Simulation summary

gaseous PdCpH, name: (cyclopentadienyl)hydridopalladium / CCSD(T)//ωB97X-D3(BJ) (remark: not checked against measurements) / vertical IP: 7.69 eV / adiabatic ionization energy (rearranged cation): 6.59 eV / EA_v: 1.05 eV / adiabatic electron affinity Eea: 1.47 eV
Si on Al's site near the interface of amorphous Al2O3 on amorphous InGaZn4O7, 0.5 Å into the amorphous Al2O3 from interface 1, at a site bonded to 5 O, Fermi level at the VBM of amorphous InGaZn4O7, against Si and fcc Al / HISS (remark: one site in one model; a hybrid's energy for a metal is a doubtful reference; not checked against measurements) / formation energy, charge state +1: -1.98 eV
a-SiO2 functionalized with OH at 4.1 groups/nm², C atom (bonded to H, O and 2 C; one of 4 alike) of intact adsorbed Hf(OiPr)4, adsorbate coverage of 0.34 per nm² / HSE06 ΔSCF on r2SCAN+rVV10 geometries (remark: its lab check passed, but had no case like this; one small patch, and a learned potential made the glass; the surface is metastable, as it has a lower form; at best metastable, as a reacted form is lower) / C 1s binding energy (referenced to the vacuum level of the adsorbate-free surface, calibrated to one measured line): 291.60 eV
W–O bond cleavage in WO2(OH)-OWO2OH (a cluster model of WO3) by HF2⁻ in aqueous solution, explicit solvation +1 H₂O, etchant 1 mol·L⁻¹, initial binding of the incoming group at the metal / r2SCAN-D4/SMD//B3LYP-D4 (remark: this method missed its lab check; the change with temperature is unreliable; the metal has fewer neighbors than in many solids, so may react far more easily than its film; the metal may hold too few waters; with so few waters the barrier may be far off; ωB97M-V's barriers on metals are below measured ones; forms with a further bridge, which can be much lower, were left out) / per-bond log10 TST rate (rate in s⁻¹) for 1 M etchant at T = 80 °C: 8.0
a-InGaO (In:Ga = 1:2), O atom (bonded to 4 In; 2.97 Å from the defect) at interstitial H (charge -1; as a hydroxyl; nearest metals In at 2.5 Å, In at 2.5 Å, Ga at 2.5 Å, Ga at 2.6 Å and In at 2.6 Å) / HSE06 on r2SCAN geometries (remark: such values missed their lab check; a learned potential made the glass; metals trap two of the electrons, and in HSE06 such forms are almost never as stable as charge +1) / ¹⁷O quadrupole coupling constant (C_Q): -3.14 MHz
single Nb atom on freestanding 1T-TiS2 monolayer with two S vacancies at nearest sites on opposite faces, at the top of the penetration barrier / r2SCAN+rVV10 / d⊥ from the sheet mid-plane: 1.26 Å / Bader charge on the Nb atom: 1.23 e / Nb magnetic moment (Hirshfeld): 0.77 μ_B / total spin moment M_tot: 3 μ_B / minimum Nb–S distance: 2.37 Å / minimum Nb–Ti distance: 2.62 Å
clean Ga-adatom GaN(0001)-(2×2) surface, reaction SiH2Cl2(g) → SiH2Cl* + Cl* (dissociative adsorption; SiH2Cl goes to the Ga adatom and Cl to the Ga rest atom) at an adatom and the nearest rest atom (bare Ga and bare Ga), slab model with a 1.05 nm² lateral cell / r2SCAN+rVV10 / Bader charge on the reacting Si atom in the transition state: 2.57 e / Bader charge on the reacting Cl atom in the transition state: -0.75 e
Ta3N5 in Cmcm, Co on Ta's site, on the 4c site with 6 N neighbours at a mean 2.08 Å / r2SCAN with HSE06 band edges (remark: a further charge may be stable; this method missed its lab check) / most positive thermodynamically stable charge state: 3 e / lowest stable net charge: -3 e
α-Al2O3, Ga_Al-C_Al pair, charge 0, spin 1/2, about C1 symmetry, nucleus: Ga with 6 O at 1.79 to 2.23 Å, part of the defect, 3.18 Å from the atom with the most spin / r2SCAN on HSE06 geometries (remark: this charge is never the stable one; the sign means little, as η is near 1) / e²qQ/h for ⁶⁹Ga: -28.6 MHz
cubic In2O3, Ti_In-N_O pair, charge +2, C1 symmetry, local vibrational mode: the highest of 2, mainly a stretch of O-N / RPBE at r2SCAN's lattice (remark: its lab check passed, but had no case like this) / harmonic frequency: 796 cm^-1
diamond (C), H_i-Be_C pair, charge 0, spin 1/2, about Cs symmetry, nucleus: C with 3 C at 1.50 to 1.52 Å and 1 Be at 1.58 Å, 2.74 Å from the atom with the most spin, mean of 2 alike / DD-PBE0 on HSE06 geometries (remark: probably depends on the cell's size) / A_iso(¹³C): 5.23 MHz / dipolar ¹³C hyperfine coupling constant T (A∥ = a_iso + 2T): 5.80 MHz / spin density integrated over the atom's Voronoi cell: 0.040 electrons
hydroxylated monoclinic HfO2(-111), with 2.3 terminal OH and 2.3 bridging OH per nm², reaction O-H* + NbCl5 → O-NbCl4* + HCl (first ligand exchange), 1.31 nm² cell / r2SCAN+rVV10 (remark: a surface atom is also pulled from its site; other bonds change too) / final length of the Nb-O bond formed in the reaction: 1.89 Å
In monomer at an A step (square microfacet) on Re(0001) / r2SCAN+rVV10 / first-neighbor distance to Re at the foot of the step: 2.87 Å / q_Bader at the step foot: 0.24 e / Hirshfeld local magnetic moment magnitude at the bottom of the step: 0.00 μ_B
the reaction CH3CH2OH* → CH3CH2O* + H* on Ru(0001) precovered with 1.3 dmbd per nm², 1.59 nm² cell, dmbd: 2,3-dimethylbutadiene / RPBE//rev-vdW-DF2 (remark: the reactant is unbound in this method, so this means little) / Ea from the adsorbed reactant: 0.82 eV
bare W(110), surface W atom (bonded to 10 W, and to Al of the adsorbate; level with the adsorbate-free surface's top heavy atom) beside intact adsorbed AlCl3, coverage 0.88 per nm² / RPBE ΔSCF on r2SCAN+rVV10 geometries (remark: its lab check passed, but had no case like this; at best metastable, as a reacted form is lower) / W 4f7/2 core-level binding energy relative to EF (calibrated against one experimental peak): 31.04 eV / tungsten 4f7/2 core-electron binding energy shift (ΔCEBE) from the same level in the substrate: -0.35 eV
encounter complex of ZrCl4 and CH3CH(CH3)OH in the gas-phase protolysis yielding Zr(CH3CH(CH3)O)Cl3 and HCl, S = 0 / ωB97X-D3(BJ) / H-Cl bond distance (bond that forms during the reaction): 2.67 Å / bond order (Mayer) of the H–Cl bond formed on going from reactants to products: 0.00